ferroelectric Pca2_1 Hf0.5Zr0.5O2(001) film sandwiched between W(110) electrodes under short-circuit conditions, 8 cation planes thick, ordered alloy, bcc W strained to fit the film, abrupt single-domain model, polarization counted from cubic fluorite, with Ti in place of all the outermost cations at its top interface, polarized toward the top interface / LDA on r²SCAN+rVV10 geometries (remark: not checked against measurements) / electron barrier shift ΔΦe at the upper interface (nonstoichiometric minus stoichiometric) 0.14 eV
a shorted capacitor of polar (Pca21) Hf0.5Zr0.5O2 (001) between Mo(110) electrodes, 8 cation planes thick, ordered alloy, bcc Mo strained to fit the film, abrupt single-domain model, polarization counted from cubic fluorite, with 1/2 O removed and 1/2 F added for each outermost cation at its top interface, polarized toward the top interface / LDA on r²SCAN+rVV10 geometries (remark: not checked against measurements) / electron barrier shift ΔΦe at the upper interface (nonstoichiometric minus stoichiometric) 0.13 eV